Computed values

At the PBE level, Cs3ClBr2 (space group P-6m2) (remark: doubtful) shows a hole mass (harmonic mean over directions) of 2.834 m_e.
According to PBE, HfSiO4 (space group P-3m1) (at 0.5 GPa) has a hole mass (harmonic mean over directions) of 1.374 m_e.
At the rev-vdW-DF2 level, SnGeO3 (space group C2/m) (-1.5% biaxial strain in the (001) plane) shows a hole mass (harmonic mean over directions) of 0.456 m_e, an energy relative to the unstrained cell of 3.131 meV/atom and a mean in-plane stress, positive in tension of -2.212 GPa.
According to LDA, ordered Si2.5Ge0.5N4 (space group Pm) (-1.2% uniaxial strain along [010]) has a hole mass (harmonic mean over directions) of 1.087 m_e.
At the PBE level, hafnium oxide (space group P42/nmc) (-1.5% biaxial strain in the (001) plane, other dimensions held) (remark: doubtful) shows a hole mass (harmonic mean over directions) of 1.181 m_e.
At the PBEsol level, aluminum phosphate (space group I-4) shows a hole mass (harmonic mean over directions) of 3.917 m_e.
According to PBE, PtRb2S2 (space group Immm) (-2.4% uniaxial strain along [100]) has a hole mass (harmonic mean over directions) of 1.417 m_e, an energy relative to the unstrained cell of 5.316 meV/atom and a uniaxial stress, positive in tension of -2.563 GPa.
At the PBE level, AuKS5 (space group Ibam) (+1.2% shear strain between [010] and [001]) (remark: doubtful: the differences between the cells may be largely numerical noise or rounding) shows a hole mass (harmonic mean over directions) of 1.786 m_e.